Computed values

Ru(0001), with a quarter layer of O in hcp hollows (2×2), C atom (bonded to 3 H and C; one of 2 alike) of intact adsorbed SiH3(NEt2), coverage 0.99 per nm² by RPBE ΔSCF on r²SCAN+rVV10 geometries (remark: its lab check passed, but had no case like this; at best metastable, as a reacted form is lower; the hole is probably overscreened in this small cell) => C 1s binding energy (referenced to the Fermi level, calibrated to one measured line) 284.50 eV
bare Cu(111), C atom (bonded to H, 2 C and Sc, and to Cu of the surface) of intact adsorbed ScCp3, coverage 1.14 per nm² by PBEsol ΔSCF on r²SCAN+rVV10 geometries (remark: its lab check passed, but had no case like this; partly dissociated, with a bond stretched by over 18%) => C 1s binding energy (referenced to the Fermi level, calibrated to one measured line) 284.22 eV
bare AlN(10-10), C atom (bonded to 3 H and C; 2.4 Å above the adsorbate-free surface's top heavy atom; one of 2 alike) of intact adsorbed AlEt3, coverage 1.08 per nm² by PBEsol ΔSCF on r²SCAN+rVV10 geometries (remark: its lab check passed, but had no case like this; partly dissociated, with a bond stretched by over 18%; at best metastable, as a reacted form is lower) => binding energy Eb of the carbon 1s level with respect to the vacuum level of the surface without adsorbates (calibrated to one measured line) 289.82 eV
hydroxylated anatase TiO2(001), with 4.7 terminal OH per nm², C atom (bonded to 2 H and 2 C) of intact adsorbed EtCOOH, coverage 0.78 per nm² by PBEsol ΔSCF on r²SCAN+rVV10 geometries (remark: the real surface's full reconstruction is left out) => binding energy Eb of the carbon 1s level with respect to the vacuum level of the surface without adsorbates (calibrated to one measured line) 290.86 eV
β-Si3N4(10-10) with 4.5 NH2 and 4.5 NH per nm², C atom (bonded to 3 H and C; one of 2 alike) of intact adsorbed ZnEt2, coverage 0.76 per nm² by HSE06 ΔSCF on r²SCAN+rVV10 geometries (remark: its lab check passed, but had no case like this) => binding energy Eb of the carbon 1s level with respect to the vacuum level of the surface without adsorbates (calibrated to one measured line) 288.63 eV
clean (10-10) surface of GaN, C atom (bonded to 3 H and Pt; C-Pt 2.07 Å) of intact adsorbed Pt(MeCp)Me3, coverage 1.01 per nm² by HSE06 ΔSCF on r²SCAN+rVV10 geometries (remark: its lab check passed, but had no case like this; partly dissociated, with a bond stretched by over 18%; at best metastable, as a reacted form is lower) => binding energy Eb of the carbon 1s level with respect to the vacuum level of the surface without adsorbates (calibrated to one measured line) 289.38 eV
(-111)-oriented monoclinic HfO2 with a hydroxylated surface holding 2.3 terminal OH, 2.3 bridged OH and 2.3 H2O per square nanometre, C atom (bonded to O and 2 C) of intact adsorbed hexafluoroacetylacetone (enol), coverage 0.76 per nm² by HSE06 ΔSCF on r²SCAN+rVV10 geometries (remark: its lab check passed, but had no case like this; at best metastable, as a reacted form is lower; a bond of the surface opens) => binding energy Eb of the carbon 1s level with respect to the vacuum level of the surface without adsorbates (calibrated to one measured line) 292.16 eV
a-InGaZnO4 (6.9 OH/nm²), C atom (bonded to 3 H and C; one of 6 alike) of intact adsorbed SiH2(NHtBu)2, coverage 0.43 per nm² by HSE06 ΔSCF on r²SCAN+rVV10 geometries (remark: its lab check passed, but had no case like this; one small patch, and a learned potential made the glass; the surface is metastable, as it has a lower form; a bond of the surface opens) => binding energy Eb of the carbon 1s level with respect to the vacuum level of the surface without adsorbates (calibrated to one measured line) 289.70 eV
pristine molybdenum (110) substrate, C atom (in CO; bonded to O, and to 3 Mo of the surface) of the adsorbed product of the step CCTBA → CO* + C11H10Co2O5* (CCTBA dissociates at its Co-C bond), coverage 0.89 per nm² by r²SCAN ΔSCF on r²SCAN+rVV10 geometries (remark: its lab check passed, but had no case like this; the product may have lower forms) => C 1s binding energy (referenced to the Fermi level, calibrated to one measured line) 284.51 eV
pristine rhodium (111) substrate, C atom (bonded to H and 2 C, and to Rh of the surface; one of 4 alike) of intact adsorbed HfCp(NMe2)3, coverage 1.01 per nm² by RPBE ΔSCF on r²SCAN+rVV10 geometries (remark: its lab check passed, but had no case like this; partly dissociated, with a bond stretched by over 18%) => C 1s binding energy (referenced to the Fermi level, calibrated to one measured line) 284.09 eV
hydroxylated hexagonal La2O3(0001), with 10.0 OH per nm², C atom (in C5H7O2; bonded to 3 H and C; one of 2 alike) of reacted acetylacetone (enol) (split into C5H7O2 (on La) and H (on O)), coverage 0.83 per nm² by PBEsol ΔSCF on r²SCAN+rVV10 geometries (remark: its lab check passed, but had no case like this; one of several forms of this termination; the surface is metastable, as it has a lower form; other products may be lower; a little less sure, as it converged slowly) => binding energy Eb of the carbon 1s level with respect to the vacuum level of the surface without adsorbates (calibrated to one measured line) 289.06 eV
clean Si0.5Ge0.5(100)-p(2×2) with buckled dimers, C atom (bonded to 3 H and Si; one of 2 alike) of intact adsorbed SiMe2(NMe2)2, coverage 0.82 per nm² by PBEsol ΔSCF on r²SCAN+rVV10 geometries (remark: its lab check passed, but had no case like this; one random arrangement of the alloy; at best metastable, as a reacted form is lower) => binding energy Eb of the carbon 1s level with respect to the vacuum level of the surface without adsorbates (calibrated to one measured line) 289.42 eV
clean (100) surface of MgO, C atom (bonded to O and 2 C) of intact adsorbed hexafluoroacetylacetone (enol), coverage 0.71 per nm² by PBEsol ΔSCF on r²SCAN+rVV10 geometries (remark: its lab check passed, but had no case like this; at best metastable, as a reacted form is lower; a bond of the surface opens; less sure, as electrons probably drifted into a level that the hole pulls down) => binding energy Eb of the carbon 1s level with respect to the vacuum level of the surface without adsorbates (calibrated to one measured line) 291.23 eV
Si(100)-(2×1) with every dimer capped by one OH and one H, the OH groups aligned on one side of the row, C atom (bonded to 3 H and C; one of 4 alike) of intact adsorbed Hf(NEtMe)4, coverage 0.42 per nm² by HSE06 ΔSCF on r²SCAN+rVV10 geometries (remark: its lab check passed, but had no case like this; the surface is metastable, as it has a lower form; at best metastable, as a reacted form is lower) => binding energy Eb of the carbon 1s level with respect to the vacuum level of the surface without adsorbates (calibrated to one measured line) 289.47 eV
hydroxylated α-Al2O3(0001), with 15.3 bridging OH per nm², C atom (in C2H5Ga; bonded to 2 H, C and Ga) of the adsorbed product of the step O-H* + O-GaEt2* → (O)2GaEt* + C2H6 (earlier: GaEt3 binds at O-H and loses Et as C2H6), coverage 0.73 per nm² by HSE06 ΔSCF on r²SCAN+rVV10 geometries (remark: its lab check passed, but had no case like this; the product may have lower forms) => binding energy Eb of the carbon 1s level with respect to the vacuum level of the surface without adsorbates (calibrated to one measured line) 288.41 eV
pristine (10-10)-oriented slab of wurtzite-phase ZnO, C atom (bonded to 2 H, O and C) of intact adsorbed EtOH, coverage 0.75 per nm² by PBEsol ΔSCF on r²SCAN+rVV10 geometries => binding energy Eb of the carbon 1s level with respect to the vacuum level of the surface without adsorbates (calibrated to one measured line) 291.95 eV